At the r²SCAN+rVV10 level, Tl3VSb3Se8 (space group R-3m) shows a normalized first moment of the occupied Sb 5s projected density of states about E_F of -8.73 eV, a 5p orbital population per Sb atom (occupied states) of 2.4, a 4p orbital population per Se atom (occupied states) of 4.5 and a normalized first moment of the occupied Se 4p projected density of states about E_F of -2.96 eV.